Calculations on CH3C(O)CHC(CH2)O(ads) → CH2C(O)CHC(CH2)O(ads) + H(ads) on the Rh(111) surface with harmonic transition-state theory on rev-vdW-DF2 (remark: this method missed its lab check on barriers) yield a log10 of the forward rate constant in s⁻¹ (200 °C) of 10.7, a log10 of the forward rate constant in s⁻¹ (300 °C) of 10.9, a log10 of the forward rate constant in s⁻¹ (400 °C) of 11.1 and a log10 of the backward rate constant in s⁻¹ (300 °C, per site at unit coverages) of 7.7.

Calculations on cleavage of the bond between Al and CH3CH(CH2)CH3 in CpAl(CH3CH(CH2)CH3)2* yielding CpAl(CH3CH(CH2)CH3)* + CH3CH(CH2)CH3* on the Al/Sc-terminated Al3Sc(111) slab with harmonic transition-state theory on r²SCAN+rVV10//rev-vdW-DF2 (remark: the same calculation in rev-vdW-DF2 missed its lab check on barriers) yield a log10 of the forward rate constant in s⁻¹ (200 °C) of 6.3, a log10 of the forward rate constant in s⁻¹ (300 °C) of 7.4, a log10 of the forward rate constant in s⁻¹ (400 °C) of 8.2, a log10 of the backward rate constant in s⁻¹ (300 °C, per site at unit coverages) of 5.1 and a log10 of the reaction probability per collision from the gas (300 °C) of 0.0.

With harmonic transition-state theory on optB88-vdW//rev-vdW-DF2, we obtain for CH2CHCCH2* + O* → CH2CHCCH* + OH* on Ir(211) (remark: the same calculation in rev-vdW-DF2 missed its lab check on barriers; a much lower path may exist) a log10 of the forward rate constant in s⁻¹ (200 °C, per site at unit coverages) of -4.8, a log10 of the forward rate constant in s⁻¹ (300 °C, per site at unit coverages) of -1.7, a log10 of the forward rate constant in s⁻¹ (400 °C, per site at unit coverages) of 0.4 and a log10 of the backward rate constant in s⁻¹ (300 °C, per site at unit coverages) of -2.4.

With harmonic transition-state theory on RPBE//rev-vdW-DF2, we obtain for the surface reaction TiF4* + AlH2* → AlH2F* + TiF3* on the Al-terminated γ-TiAl(110) surface a log10 of the forward rate constant in s⁻¹ (200 °C, per site at unit coverages) of 6.3, a log10 of the forward rate constant in s⁻¹ (300 °C, per site at unit coverages) of 7.5 and a log10 of the forward rate constant in s⁻¹ (400 °C, per site at unit coverages) of 8.3.

With harmonic transition-state theory on RPBE//rev-vdW-DF2, we obtain for the reaction W((CH3)3CN)2(N(CH3)2)* → W((CH3)3CN)2* + N(CH3)2* on W(110) a log10 of the forward rate constant in s⁻¹ (200 °C) of -1.8, a log10 of the forward rate constant in s⁻¹ (300 °C) of 0.7, a log10 of the forward rate constant in s⁻¹ (400 °C) of 2.5 and a log10 of the backward rate constant in s⁻¹ (300 °C, per site at unit coverages) of -5.1.

Calculations on the reaction Ru(tmm)(CO)3* → Ru(CH2C(CH)CH2)(CO)3* + H* on Ru/Si-terminated CsCl-type RuSi(110) (tmm: trimethylenemethane) with harmonic transition-state theory on r²SCAN+rVV10//rev-vdW-DF2 (remark: the same calculation in rev-vdW-DF2 missed its lab check on barriers; the barrier may be too low, as DFT didn't follow the whole path) yield a log10 of the forward rate constant in s⁻¹ (200 °C) of 3.9, a log10 of the forward rate constant in s⁻¹ (300 °C) of 5.4, a log10 of the forward rate constant in s⁻¹ (400 °C) of 6.5, a log10 of the backward rate constant in s⁻¹ (300 °C, per site at unit coverages) of -6.6 and a log10 of the reaction probability per collision from the gas (300 °C) of -6.1.

Calculations on CHNH* dissociation to HCN* and H* on C54-phase TiSi2(131) with mixed Si/Ti termination (indexed with a < b < c) with harmonic transition-state theory on rev-vdW-DF2 (remark: this method missed its lab check on barriers) yield a log10 of the forward rate constant in s⁻¹ (200 °C) of 3.8, a log10 of the forward rate constant in s⁻¹ (300 °C) of 5.5 and a log10 of the forward rate constant in s⁻¹ (400 °C) of 6.6.

With harmonic transition-state theory on rev-vdW-DF2, we obtain for the reaction MoCp(CO)2(NO)* → MoCp(CO)(NO)* + CO* on Mo(321) (remark: this method missed its lab check on barriers; the barrier may be too low, as DFT didn't follow the whole path; it probably has a faster way to split) a log10 of the forward rate constant in s⁻¹ (200 °C) of 8.0, a log10 of the forward rate constant in s⁻¹ (300 °C) of 8.9, a log10 of the forward rate constant in s⁻¹ (400 °C) of 9.5, a log10 of the backward rate constant in s⁻¹ (300 °C, per site at unit coverages) of 5.9 and a log10 of the reaction probability per collision from the gas (300 °C) of 0.0.

Calculations on the reaction SiN(C(CH3)(NCH3))(CH3)* → Me-amd* + Si* on Ru(0001) (Me-amd: N,N'-dimethylacetamidinate) with harmonic transition-state theory on r²SCAN+rVV10//rev-vdW-DF2 (remark: the same calculation in rev-vdW-DF2 missed its lab check on barriers) yield a log10 of the forward rate constant in s⁻¹ (200 °C) of 9.3, a log10 of the forward rate constant in s⁻¹ (300 °C) of 10.1, a log10 of the forward rate constant in s⁻¹ (400 °C) of 10.7 and a log10 of the backward rate constant in s⁻¹ (300 °C, per site at unit coverages) of 6.9.

Calculations on CHNH* decomposition to CH* and NH* over the Si-terminated (210) facet of TiSi (lattice parameters ordered b < c < a) with harmonic transition-state theory on RPBE//rev-vdW-DF2 yield a log10 of the forward rate constant in s⁻¹ (200 °C) of 3.5, a log10 of the forward rate constant in s⁻¹ (300 °C) of 5.3, a log10 of the forward rate constant in s⁻¹ (400 °C) of 6.5 and a log10 of the backward rate constant in s⁻¹ (300 °C, per site at unit coverages) of -2.5.

Calculations on the reaction AlFI2* → AlI2* + F* on Al/Ni-terminated NiAl(110) with harmonic transition-state theory on optB88-vdW//rev-vdW-DF2 (remark: the same calculation in rev-vdW-DF2 missed its lab check on barriers; a bond is so stretched that an adsorbate may be little more than its pieces) yield a log10 of the forward rate constant in s⁻¹ (200 °C) of 5.4, a log10 of the forward rate constant in s⁻¹ (300 °C) of 6.7 and a log10 of the forward rate constant in s⁻¹ (400 °C) of 7.7.

Calculations on the surface reaction TaCl5_ads + Si_ads → TaCl4_ads + SiCl_ads on Si-terminated TaSi2(10-12) with harmonic transition-state theory on r²SCAN+rVV10//rev-vdW-DF2 (remark: the same calculation in rev-vdW-DF2 missed its lab check on barriers; the barrier may be far too high, as the path may not begin at the reactant's lowest pose) yield a log10 of the forward rate constant in s⁻¹ (200 °C, per site at unit coverages) of 1.6, a log10 of the forward rate constant in s⁻¹ (300 °C, per site at unit coverages) of 3.7, a log10 of the forward rate constant in s⁻¹ (400 °C, per site at unit coverages) of 5.2 and a log10 of the backward rate constant in s⁻¹ (300 °C, per site at unit coverages) of -0.8.

Calculations on loss of a C atom from CH2C(C)O* to the Pt(111) surface, leaving CH2CO* + C* with harmonic transition-state theory on rev-vdW-DF2 (remark: this method missed its lab check on barriers) yield a log10 of the forward rate constant in s⁻¹ (200 °C) of 6.1, a log10 of the forward rate constant in s⁻¹ (300 °C) of 7.3, a log10 of the forward rate constant in s⁻¹ (400 °C) of 8.1 and a log10 of the backward rate constant in s⁻¹ (300 °C, per site at unit coverages) of 3.9.

With harmonic transition-state theory on RPBE//rev-vdW-DF2, we obtain for the reaction SiH2F* → SiHF* + H* on Si-terminated tetragonal WSi2(112) a log10 of the forward rate constant in s⁻¹ (200 °C) of 5.9, a log10 of the forward rate constant in s⁻¹ (300 °C) of 6.9 and a log10 of the forward rate constant in s⁻¹ (400 °C) of 7.7.

With harmonic transition-state theory on optB88-vdW//rev-vdW-DF2, we obtain for TaNCl_ad → TaCl_ad + N_ad on TaN(10-11) (ε phase, N termination) (remark: the same calculation in rev-vdW-DF2 missed its lab check on barriers; the saddle has no imaginary mode on a rigid slab) a log10 of the forward rate constant in s⁻¹ (200 °C) of -1.0, a log10 of the forward rate constant in s⁻¹ (300 °C) of 1.4, a log10 of the forward rate constant in s⁻¹ (400 °C) of 3.2 and a log10 of the backward rate constant in s⁻¹ (300 °C, per site at unit coverages) of 8.8.

With harmonic transition-state theory on rev-vdW-DF2, we obtain for the reaction HN(CH3)2* → CH3NHCH2* + H* on Si-terminated MnP-type RhSi(011) (axes b < a < c) (remark: this method missed its lab check on barriers) a log10 of the forward rate constant in s⁻¹ (200 °C) of -1.0, a log10 of the forward rate constant in s⁻¹ (300 °C) of 1.3, a log10 of the forward rate constant in s⁻¹ (400 °C) of 2.9, a log10 of the backward rate constant in s⁻¹ (300 °C, per site at unit coverages) of 6.0 and a log10 of the reaction probability per collision from the gas (300 °C) of -2.4.